Simulation summary

| Compound | Symmetry | System | Method | Remark | Result |
|---|---|---|---|---|---|
| reaction Ta(CH3)3Cl2* → Ta(CH2)(CH3)2Cl2* + H* on Si-terminated TaSi2(10-12) precovered with 13.8 H per nm² | - | supercell area of 1.53 nm² | RPBE//rev-vdW-DF2 | the surface itself rearranges; it binds differently on the clean surface | TS energy shift, covered minus clean surface, gas-referenced 1.22 eV |
| clean Ge(001)-(2×1) | - | reaction SiH4(g) → SiH3* + H* (dissociative adsorption; SiH3 goes to the Ge atom and H to the B atom) at the two atoms of one dimer (bare Ge and bare B), 2.56 nm² supercell | r2SCAN+rVV10 | the saddle covers only a later part of the step | zero-point-energy correction to the energy barrier from the initial state of the path -0.01 eV; ΔE_ZPE of the TS with respect to the separated reactants 0.06 eV |
| a free-standing (111) film of 6 cation layers cut from monoclinic (P21/c) ZrO2 | - | bare, doped with 1 La for Zr and 1 interstitial H per 49 Å² cell, dopants in the outermost cation layer | r2SCAN+rVV10 | not checked against measurements | effective coordination number averaged over La sites 5.6; ⟨d_bond⟩ of La 2.408 angstrom; average atoms-in-molecules (AIM) charge on lanthanum 2.19 e; shortest d(La–H) 4.29 angstrom; bond-vector change averaged over bonds far from the dopants 0.01 angstrom |
| a-Si3N4 with 4.3 NH2/nm² and 4.3 NH/nm² | - | etch step (*N)2Si(OH)2 + H2O(g) → (*N)Si(OH)3 + *NH (H2O breaking the Si-N back bond; once the site has reacted with 1 H2O), 1.16 nm² slab cell, reaction at the Si with starting bonds of 1.65 and 1.66 Å to O and 1.74 and 1.74 Å to N, of which the 1.74 Å one is cleaved | rev-vdW-DF2//r2SCAN+rVV10 | not checked against measurements; its edge-sharing tetrahedra may be unusually reactive; one patch of a glass that a learned potential made; one site of one small amorphous model; the surface is metastable, as it has a lower form | energy of reaction (infinitely separated reactants to product) -0.40 eV |
| fcc Rh Σ3(112)[1-10] symmetrical tilt grain boundary with Pd solute | - | one solute per 0.71 nm² of GB, occupying the most loosely packed Rh site | r²SCAN | this method missed its lab check | energy of the segregated solute minus that of the solute on a substitutional site in bulk Rh -0.19 eV |
| cassiterite (tin dioxide) | - | pair made of gallium replacing tin and gallium replacing tin, charge -1, spin 1/2, about Cs symmetry, nucleus: Ga with 6 O at 1.94 to 2.17 Å, part of the defect, 2.17 Å from the atom with the most spin | HSE | the isotropic part lacks core polarization | gallium-69 contact hyperfine constant -35.6 MHz; axial hyperfine coupling constant b of ⁶⁹Ga (with A∥ = a + 2b) -0.59 MHz |
| reaction WH2Cp2(g) + 4 H2(g) → W(s) + 5 C2H4(g) | - | - | ωB97M(2) with measured sublimation enthalpies | the same calculation in ωB97M-V missed its lab check | ΔrH(298 K) 0.53 eV |
| Co(CO)3(NO)/CH3CH(CH3)OH thermal ALD process for Co on Co(0001) | - | doses: 10 Pa for 2 s then 100 Pa for 10 s, with 5 s purges | a mean-field microkinetic model on RPBE//rev-vdW-DF2 (worse than guessing on published processes) | this model missed its lab check; the model has no sink for the precursor's carbon, so any that stays limits growth | minimum ALD-window substrate temperature (50–400 °C scanned) 225 °C |
| substitutional Ru–V_Rh pair diffusion along the Σ3 (111)[1-10] symmetric tilt grain boundary in CsCl-type RhAl | - | - | GGA-PBEsol | not checked against measurements | diffusion barrier along [1-10] 2.65 eV; diffusion barrier along [11-2] 2.65 eV; minimum migration barrier over directions, relative to the bulk value -1.48 eV; migration barrier in the easiest direction minus the bulk's, plus the segregation energy -1.54 eV |
| amorphous indium gallium zinc oxide with an atomic ratio of In:Ga:Zn = 3:1:2 | - | O atom (of a hydroxyl; neighbours Zn at 1.95 Å (which has 4 O), In at 2.26 Å (5 O), In at 2.47 Å (7 O); H at 0.972 Å; 0.97 Å from the defect) at interstitial H (charge -1; as a hydroxyl; nearest metals Zn at 2.6 Å, In at 2.8 Å, Ga at 2.8 Å, In at 2.8 Å and Zn at 2.9 Å) | HSE06 ΔSCF on r2SCAN geometries | a learned potential made the glass; it may ionize in a larger cell; metals trap two of the electrons, and in HSE06 such forms are almost never as stable as charge +1; without the cell's charged background, about 0.2 eV higher per unit of positive charge | ΔEB(O 1s) with respect to the pristine-film O average 0.49 eV |
| silicon | Fd-3m, cubic | B_i at the core of the vacancy-type Frank partial dislocation, Burgers vector 1/3⟨111⟩, line along ⟨110⟩, fault plane (111), core structure: 5/7 ring, with every atom fourfold, one defect per 15.4 Å of line | r²SCAN | this method missed its lab check | binding energy to the dislocation (positive = attractive) at a Fermi level 0.15 eV above the VBM 2.00 eV; binding energy to the dislocation (positive = attractive) at a Fermi level 0.54 eV above the VBM 2.60 eV |
| gas-phase reaction Ru(dmpd)2 + Si(OH)(NH2)3 → Ru(OSi(NH2)3)(dmpd) + Hdmpd | - | second reactant: a molecular model of a silanol on nitride; surface modeled: silicon nitride; Hdmpd: 2,4-dimethyl-1,3-pentadiene, dmpd: 2,4-dimethylpentadienyl | PBE0-D3(BJ)//ωB97X-D3(BJ) | not checked against measurements; the saddle lies below the separated products | enthalpy of the singlet transition state relative to the separated reactants at 298 K 52.3 kJ/mol |
| gaseous WO2(NEt2) | - | name: (diethylamido)dioxotungsten | ωB97M-V//ωB97X-D3(BJ) | not checked against measurements | adiabatic electron affinity EA_ad 1.79 eV |
| orthorhombic (Pca2_1) Hf0.5Zr0.5O2(111) ferroelectric capacitor with Ru(0001) electrodes at zero bias | - | 6 cation planes thick, ordered alloy, hcp Ru strained to fit the film, abrupt single-domain model, polarization counted from cubic fluorite, with Mo in place of all the outermost cations and 1 O added for each outermost cation at its top interface, polarized away from the top interface | RPBE on r2SCAN+rVV10 geometries | the same calculation in HSE06 missed its lab check | electron Schottky barrier height with polarization pointing away from the interface 2.27 eV; electron barrier height for polarization directed toward the interface 1.89 eV; depth of the valence-band maximum below the electrode Fermi level (P away from the interface) 1.88 eV; hole Schottky barrier height with polarization pointing toward the interface 2.26 eV |
| Ru(0001), with a full layer of H in fcc hollows | - | Si atom (bonded to 2 H and 2 N, and to 3 Ru of the surface) of intact adsorbed SiH2(NEt2)2, coverage 0.63 per nm² | r2SCAN+rVV10 | at best metastable, as a reacted form is lower | bond length d(Si-H) 1.70 angstrom; length of the shortest silicon–nitrogen bond 1.72 angstrom; longest Si–N bond 1.77 angstrom; minimum Si–Ru bond distance to the substrate 2.39 angstrom; length of the longest bond from silicon to surface ruthenium 2.96 angstrom; height h above the top non-H atom of the adsorbate-free slab 2.2 angstrom |
| rock-salt MgO:(Al,N) with 2 Al_Mg and 2 N_O in 16 formula units | - | lowest arrangement found, stress-free, space group Fmmm, pseudocubic axes a ≤ b ≤ c, single domain at 0 K and fixed strain | r2SCAN+rVV10 with PBEsol's Born charges and ε∞ | this method missed its lab check; r2SCAN+rVV10 misses the rise in permittivity seen in real (Be,Mg)O films | ⟨εs⟩ 12.0; static dielectric tensor component εaa 11.9; static relative permittivity along the b axis 11.9; c-axis static dielectric constant 12.2 |
| gaseous AsO | - | name: arsenic monoxide | binary-encounter-Bethe (BEB) theory on G0W0 levels//ωB97X-D3(BJ) | not checked against measurements | total electron-impact ionization cross section at 10 eV 0.181 Å²; total electron-impact ionization cross section at 12 eV 0.393 Å²; total electron-impact ionization cross section at 15 eV 1.07 Å²; total electron-impact ionization cross section at 20 eV 2.23 Å²; total electron-impact ionization cross section at 30 eV 3.83 Å²; total electron-impact ionization cross section at 50 eV 5.09 Å² |
| hydroxylated monoclinic ZrO2 (-111) facet with 4.5 μ-OH groups per nm² | - | S atom (bonded to H and C, and to Zr of the surface) of intact adsorbed PhSH, 0.75 nm⁻² coverage | r2SCAN ΔSCF on r2SCAN+rVV10 geometries | its lab check passed, but had no case like this; at best metastable, as a reacted form is lower | S 2p3/2 binding energy (referenced to the vacuum level of the adsorbate-free surface, calibrated to one measured line) 168.83 eV |
| clean rutile GeO2 (110) surface | - | ordered monolayer of C6H6O (R-OH → RO* + H*, R = phenyl, H* on a surface anion), packing density 3.74 molecules/nm², 2 per supercell | rev-vdW-DF2 | not checked against measurements; sensitive to the slab's thickness | ΔE_rxn per molecule (vs uncoated surface + gas, negative if favourable) -1.49 eV; areal reaction energy ΔE/A (uncoated surface and gas as reference, ΔE < 0 favorable) -5.6 eV/nm² |
| a-Zn2SiO4 | - | reaction Zn-O + HCl → Zn-Cl + H-O of one molecule with one Zn-O bond, for one 3.36 Å bond chosen for a low-energy transition state, attacked Zn bonded to 3 O, leaving O bonded to 1 Si and 2 Zn at 64°, 113° and 139° to that bond | r2SCAN+rVV10 | a learned potential made the glass; other bonds change too; the molecule falls apart with no barrier; the attacked bond doesn't fully break; counted from a lower form of the glass | change in zero-point energy on reaction (from the free molecule and the empty glass) 0.12 eV |
| amorphous indium gallium zinc oxide with an atomic ratio of In:Ga:Zn = 1:4:1 | - | O atom (bonded to 1 In, 2 Ga and 1 Zn at 1.84 to 2.24 Å), quenched structure 4, no defects | HSE06 on r2SCAN geometries | such values missed their lab check; a learned potential made the glass | ¹⁷O quadrupolar coupling constant C_Q 3.18 MHz |
| gaseous BMe2(CH2Ph)⁺ | - | doublet, cation of: (benzyl)dimethylborane | ωB97X-D3(BJ) | - | Hirshfeld atomic charge of B 0.25 e; least positive q_Hirshfeld on one Me ligand -0.01 e; Hirshfeld charge per methyl ligand (most positive value) 0.02 e; Hirshfeld charge on the benzyl ligand 0.74 e; Hirshfeld spin on B 0.07; lowest integrated Hirshfeld spin density on a single CH3 ligand 0.01 |
| pristine Ta-terminated θ-TaN (0001) surface | - | ordered monolayer of the carboxylic acid C5H10O2 (R-COOH → RCOO* + ½ H2, R = butyl), packing density 4.48 molecules/nm², 1 per supercell | r2SCAN+rVV10 on rev-vdW-DF2 geometries | not checked against measurements | work function of the surface without the monolayer 5.25 eV |
| gaseous InMe(PH3) | - | name: methyl(phosphine)indium | binary-encounter-Bethe (BEB) theory on G0W0 levels//ωB97X-D3(BJ) | not checked against measurements | Maxwell-averaged electron ionisation rate coefficient ⟨σv⟩ at Te = 2 eV 1.2e-15 m³/s; Maxwell-averaged electron ionisation rate coefficient ⟨σv⟩ at Te = 3 eV 6.2e-15 m³/s; Maxwell-averaged electron ionisation rate coefficient ⟨σv⟩ at Te = 5 eV 2.9e-14 m³/s; Maxwell-averaged electron ionisation rate coefficient ⟨σv⟩ at Te = 10 eV 1.2e-13 m³/s |
| first intermediate in the cleavage of the Ge–O bond of the GeO cluster model Ge(OH)-OGeOH by H3PO4 in aqueous solution | - | 3 further explicit waters, etchant at 1 mol/L, associative path; at this point: adduct | B3LYP-D4/C-PCM | - | Ge-O bond distance (bond to the leaving group) 1.899 angstrom |
| low-cristobalite SiO2(101) (single-silanol coverage: 4.9 nm⁻²) | - | band of the bend of NH bonded to C and Hf (the lower in wavenumber of 2 such; one mode per cell) at the reacting site after the step O-HfCl3* + MeNH2 → O-HfCl2(NHMe)* + HCl (earlier: HfCl4 binds at O-H and loses Cl as HCl), 1.6 nm² surface cell | rev-vdW-DF2 | such values missed their lab check in r2SCAN+rVV10; the product may have lower forms; less sure, as it couples to atoms that were held | ν̃_harm 539 cm-1 |
| aluminum antimonide | F-43m, cubic | calcium replacing aluminum | DD-RSH-CAM | spin-orbit coupling matters here, and is left out; a charge may not be stable; this method missed its lab check | acceptor ionization energy (0/−) 0.23 eV; (0/−) charge transition level below the CBM 1.56 eV |
| atomic H on the Mo(100) surface | - | the most weakly bound atom of an adsorbed layer of 10.1 H atoms/nm² (8 per cell), with the others left on the surface, most stable site | rev-vdW-DF2 | - | ν_min(H) (lowest of 3 modes, fixed host) 497 cm-1; middle of the three vibrational frequencies of H (host atoms fixed) 1039 cm-1; H vibrational frequency (highest of three modes, frozen lattice) 1297 cm-1 |
| bare Ir(111) substrate | - | ordered monolayer of the carboxylic acid C12H24O3 (R-COOH → RCOO* + ½ H2, R = 11-hydroxyundecyl), packing density 5.24 molecules/nm², 1 per supercell | optB88-vdW on rev-vdW-DF2 geometries | not checked against measurements; a thicker slab probably binds a little more strongly | ΔE_rxn per molecule (vs uncoated surface + gas, negative if favourable) -2.08 eV |
| zinc blende gallium phosphide | F-43m, cubic | phosphorus-site vacancy, M_tot = 0 μ_B at q = +3, M_tot = 1 μ_B at q = +2 | r²SCAN | one charge is never the lowest (negative U); one charge would lose its carrier to a band; such barriers missed their lab check, and real ones can be far lower | classical h⁺ capture barrier (CCD curve crossing, q_initial = +2) 0.13 eV; hole capture barrier from Marcus theory (initial charge state +2) 0.13 eV |
| amorphous In-Zn mixed oxide with a molar In-to-Zn ratio of 5:1 | - | In atom (bonded to 5 O; 3.41 Å from the defect) at interstitial H (charge -1; as H on metal; nearest metals Zn at 1.8 Å, In at 2.0 Å, In at 3.3 Å, In at 3.3 Å and In at 3.4 Å) | r²SCAN | such values missed their lab check, which had only other elements; a learned potential made the glass; usually not the lowest form at this charge | ¹¹⁵In quadrupolar coupling constant C_Q 225 MHz; η (EFG) 0.59 |
| amorphous In-Zn mixed oxide with a molar In-to-Zn ratio of 2:1 | - | Zn atom (bonded to 5 O at 2.02 to 2.24 Å), quenched structure 8, no defects | r²SCAN | such values missed their lab check; a learned potential made the glass | ⁶⁷Zn quadrupole coupling constant (C_Q) -14.4 MHz; η (EFG) 0.76 |